PBEsol predicts that an Ag_Si center in B27 TiSi (substituted fraction x = 1/16) has a density of states within about 0.4 eV of the Fermi energy of 0.503 states/eV per atom.
HSE06 gives a Sb_Sn center in antiperovskite Yb3SnO [Pm-3m, #221] (substituted fraction x = 1/8) (remark: doubtful) a density of states within about 0.4 eV of the Fermi energy of 0.069 states/eV per atom.
r2SCAN gives Pb substituting for In (next to 6 Cu) in CoCuIn2 [P6/mmm] (1 in 18) a density of states within about 0.4 eV of the Fermi energy of 0.379 states/eV per atom, a spin polarization near EF of -22.20 %, a total magnetic moment per cell of 13.25 Bohr magnetons and a largest atomic spin magnetic moment of 1.657 Bohr magnetons.
BLYP gives orthorhombic HfIrCoIn [Imm2, #44] a density of states within about 0.4 eV of the Fermi energy of 0.457 states/eV per atom, a spin polarization near EF of 27.62 % and a largest atomic spin magnetic moment of 0.980 Bohr magnetons.
WC predicts that a W_Nb center (site 2 of 2) in trigonal HfNb2Mo3N6 [P312, #149] (substituted fraction x = 1/6) has a density of states within about 0.4 eV of the Fermi energy of 0.394 states/eV per atom.
r2SCAN+D4 gives P substituting for S (site 3 of 3) in Ag2GaS3 [Cc] (1 in 24) a density of states within about 0.4 eV of the Fermi energy of 0.517 states/eV per atom.
r2SCAN predicts that orthorhombic Si3C2Ge [Pmn2_1, #31] has a density of states within about 0.4 eV of the Fermi energy of 0.102 states/eV per atom.
r2SCAN predicts that orthorhombic Sr2Pd3AlSi4 [C222, #21] has a density of states within about 0.4 eV of the Fermi energy of 0.352 states/eV per atom.
PBEsol gives a neutral Ta vacancy (12-fold site) in Ta7Ir [Pm-3] (32-atom cell) a density of states within about 0.4 eV of the Fermi energy of 0.855 states/eV per atom.
r2SCAN gives Zr2PdSi2 [Immm] a density of states within about 0.4 eV of the Fermi energy of 0.560 states/eV per atom.
PBEsol gives a B_C center (site 1 of 6) in trigonal Ta2Mo3CrC6 [P3m1, #156] (substituted fraction x = 1/24) a density of states within about 0.4 eV of the Fermi energy of 0.473 states/eV per atom.
PBEsol gives a neutral W interstitial in TaWMoP3 [R3] (24-atom cell) a density of states within about 0.4 eV of the Fermi energy of 0.435 states/eV per atom.
mBEEF gives a neutral Si_Mo center in tetragonal WMoGe2Si2 [P4/mmm, #123] (calculated in a cell of 24 atoms) a density of states within about 0.4 eV of the Fermi energy of 0.301 states/eV per atom.
GAM predicts that Ta4CrC4 [I4/m] has a density of states within about 0.4 eV of the Fermi energy of 0.383 states/eV per atom.
HSE06 predicts that an Ag_Pd center (site 3 of 4) in keithconnite (Pd20Te7) (substituted fraction x = 1/20) has a density of states within about 0.4 eV of the Fermi energy of 0.330 states/eV per atom.
PBEsol gives Sc3MnAl3Si2 [P31m] (remark: not the ground state) a density of states within about 0.4 eV of the Fermi energy of 0.528 states/eV per atom, a spin polarization near EF of -45.55 % and a largest atomic spin magnetic moment of 1.631 Bohr magnetons.
r2SCAN gives a Mg_Nb center in 2H-NbSe2 (substituted fraction x = 1/8) a density of states within about 0.4 eV of the Fermi energy of 0.572 states/eV per atom.
HSE06 predicts that trigonal Co3Pd2Ni3 [P3m1, #156] (remark: doubtful: the cell isn't fully relaxed) has a density of states within about 0.4 eV of the Fermi energy of 0.452 states/eV per atom, a spin polarization near EF of -45.05 % and a largest atomic spin magnetic moment of 2.361 Bohr magnetons.
optB88-vdW predicts that a Ga_Au center (5-fold site) in orthorhombic Sr2Au3Zn4Al [C222, #21] (substituted fraction x = 1/9) has a density of states within about 0.4 eV of the Fermi energy of 0.443 states/eV per atom.
PBEsol gives orthorhombic BaVNiAsP [C222_1, #20] a density of states within about 0.4 eV of the Fermi energy of 0.550 states/eV per atom, a spin polarization near EF of 34.16 %, a largest atomic spin magnetic moment of 1.019 Bohr magnetons and a ΔH_mix relative to BaVNiP2 (I-4m2) and BaVNiAs2 (I-4m2) of 2.550 meV per atom.
r2SCAN gives In substituting for V in B2 VRu [Pm-3m] (1 in 16) a density of states within about 0.4 eV of the Fermi energy of 1.339 states/eV per atom.
LDA predicts that a neutral V_Al center in monoclinic Ca6Al2O [C2/m, #12] (calculated in a cell of 36 atoms) has a density of states within about 0.4 eV of the Fermi energy of 0.699 states/eV per atom.
PBEsol gives a neutral Sc_i center in tetragonal ScPd5Si [P4/mmm, #123] (calculated in a cell of 28 atoms) a density of states within about 0.4 eV of the Fermi energy of 0.168 states/eV per atom.
r2SCAN predicts that a neutral C_i center in cubic V6PtAl [Pm-3, #200] (calculated in a cell of 32 atoms) has a density of states within about 0.4 eV of the Fermi energy of 1.015 states/eV per atom.
HSE06 gives an In_Al center (next to 6 Al, 2 Cu, 4 Ni and 2 Pt) in tetragonal PtNi2Cu3Al6 [I4mm, #107] (16.7% In substitution) a density of states within about 0.4 eV of the Fermi energy of 0.210 states/eV per atom.
SOGGA gives a Sb_Ru center in hexagonal Ba3ZrRu2O9 [P6_3/mmc, #194] (substituted fraction x = 1/4) a density of states within about 0.4 eV of the Fermi energy of 0.417 states/eV per atom.
PBEsol gives tetragonal NpPd5Al2 [I4/mmm, #139] (remark: not the ground state) a density of states within about 0.4 eV of the Fermi energy of 1.067 states/eV per atom, a spin polarization near EF of 75.91 % and a largest atomic spin magnetic moment of 3.307 Bohr magnetons.
HSE03 gives a neutral V_Sc center in trigonal LaScNi2Ga2 [P-3m1, #164] (calculated in a cell of 24 atoms) a density of states within about 0.4 eV of the Fermi energy of 0.674 states/eV per atom.
r2SCAN+D3(BJ) predicts that hexagonal SrMg5 [P6/mmm, #191] has a density of states within about 0.4 eV of the Fermi energy of 0.545 states/eV per atom.
vdW-DF2 predicts that a neutral Al vacancy (next to 6 Al and 6 Cu) in PtCu3Al3 [R3m] (28-atom cell) has a density of states within about 0.4 eV of the Fermi energy of 0.372 states/eV per atom.
LDA predicts that a neutral Ni interstitial in Zr3Ti4NiSi8 [Pm] (32-atom cell) (remark: doubtful: the average over energy may be far from the value at the Fermi level itself, and can even change the other way) has a density of states within about 0.4 eV of the Fermi energy of 0.456 states/eV per atom.
PBEsol gives a neutral V_Ir center in tetragonal Sc3Ir2Sn [P4/mmm, #123] (calculated in a cell of 24 atoms) a density of states within about 0.4 eV of the Fermi energy of 0.587 states/eV per atom.